According to r2SCAN, InAlB2O6 [R-3] has a mass-specific isochoric heat capacity at 298 K of 0.570 J/g·K.
According to r2SCAN, MnPF [P-1] (at T = 300 K) has a phonon frequency below which 50% of the heat is carried for a grain size of 100 nm of 66 cm-1 and a phonon frequency below which 90% of the heat is carried for a grain size of 100 nm of 156 cm-1.